At the DFT-LDA level, Sn4Si3GeO16 (Pmm2) shows an effective mass of electrons of 0.24 mₑ. When bulk GaP (sphalerite, F-43m) is measured, the band gap is 2.24 eV (298 K). According to HSE06@PBE, the (1 1 0) face of zinc-blende GaP (7.8 Å slab) has a calculated band gap Eg of 2.0 eV. At the DFT (PBE) level, Mg replacing Si (Mg_Si) (next to 4 Si) in hexagonal ordered Si0.5Ge0.5 (P-6m2, no. 187) (1 in every 16 substituted) shows a cell parameter a of 3.962 angstrom, a c of 13.21 angstrom, an avg. dopant–NN distance (4 neighbors) of 2.585 angstrom and a change in average atomic volume of 1.711 %. According to DFT-LDA, 3R-MoS2 has a calculated band gap Eg of 0.7 eV.